| crystal | symmetry | theory | energy of formation [eV per atom] |
|---|---|---|---|
| RbTlIn2Te4 | I422 | HSEsol | -0.64 |
| Ru₂GdSiC | No. 63 | PBE | -0.60 |
| NiRuF7 | Imma | r2SCAN+U | -2.06 |
| BeSb₂ | No. 20 | r2SCAN | 0.04 |
| Ag₂BaSiTe₄ | No. 121 | HSE06 | -0.67 |
| Ga₂Co₂Th | No. 139 | r2SCAN | -0.39 |
| Gd₂Ge₂WSiO₁₂ | No. 149 | r2SCAN+U | -2.71 |
| PTeO₄F | No. 85 | r2SCAN+rVV10 | -1.97 |
| RuTiO₄ | No. 88 | r2SCAN+U | -2.25 |
| Y₂RbTe₅ | No. 42 | r2SCAN+rVV10 | -1.17 |
| NbOTe | Pmmn | r2SCAN+rVV10 | -1.43 |
| SnGe₄Te₅ | No. 8 | r2SCAN+rVV10 | -0.08 |